DFT results

reaction CoCp(CO)2* → Co(cyclo[CCHCHCHCH])(CO)2* + H* on Co/Si-terminated CoSi(100) precovered with 5.1 CH3 per nm², slab area 1.56 × 10⁻¹⁴ cm² per cell
functional: RPBE//rev-vdW-DF2
TS energy vs. gas-phase reactant: 0.66 eV
change in transition-state energy from the clean surface, with both energies relative to the gas: 1.12 eV

CH₃OH* → CH₃* + OH* on the Mo(321) surface with 1.2 PhEt nm⁻² preadsorbed, 1.67 nm² cell, PhEt: ethylbenzene
functional: rev-vdW-DF2
remark: this method missed its lab check on clean surfaces' barriers; any barrier to entering the layer is left out
TS energy vs. gas-phase reactant: -0.14 eV